Calculated properties

## NiCo2Ir (P-6m2, No. 187), (11-20) slab, 5.2 Å film
PBEsol results
E_surf: 2.92 J m⁻²

## Al3Ga2P5 (C2, No. 5), (100) slab, 12.9 Å film
PBEsol results
E_surf: 1.54 J m⁻²

## ZnMg3O4 (Cm, No. 8), (010) slab, 4.9 Å film
rigid-ion Morse (force field) results
E_surf: 1.28 J m⁻²

## In2AlSb3 (Imm2), (010) surface, 6.8 Å film
HSE06 results
E_surf: 0.48 J m⁻²